Calculated properties

crystal & case & theory & remark & stable charge across the gap of amorphous InGa3Zn2O8 [e] \\
\hline
missing O atom near the interface of amorphous HfO2 with amorphous InGa3Zn2O8 & 4.4 Å into the amorphous HfO2 from interface 1, at a site bonded to 3 Hf & DFT-HSE06 & one site in one model; shallow levels aren't counted; the defect moves or rebonds away from this site; a lower structure may be missing & 2 \\
an O vacancy with added H near the interface of amorphous Al2O3 on amorphous InGa3Zn2O8 & 0.7 Å into the amorphous Al2O3 from interface 1 & HISS & one site in one model; shallow levels aren't counted; the passivant doesn't stay bonded at the defect; includes a wider rearrangement of the stack & 3 \\